Calculated properties

When oxygen on the carbon site adjacent to a hydrogen interstitial defect (O_C–H_i) in 4H-silicon carbide (4H polytype, charge 0, spin 1/2, on the quasi-cubic site of C, about C1 symmetry, nucleus: Si with 4 C at 1.88 to 1.89 Å, 2.96 Å from the atom with the most spin) is calculated with r²SCAN on HSE06 geometries (remark: this charge is never the stable one), the local spin population from Voronoi analysis is 0.030 electrons.
We ran DD-PBE0 on HSE06 geometries on iron on the hafnium site (FeHf) in monoclinic hafnium oxide [P21/c] (charge +2, spin 3, about C1 symmetry, nucleus: Hf with 7 O at 2.02 to 2.23 Å, 3.91 Å from the atom with the most spin) (remark: a lower, rearranged state exists) and found that its local spin population from Voronoi analysis is -0.019 electrons.
When a titanium interstitial defect (Ti_i) in silicon (charge +1, spin 3/2, about Td symmetry, nucleus: Si with 4 Si at 2.35 to 2.36 Å, 4.53 Å from the atom with the most spin, mean of 12 alike) is calculated with DD-PBE0 on HSE06 geometries, the local spin population from Voronoi analysis is 0.010 electrons.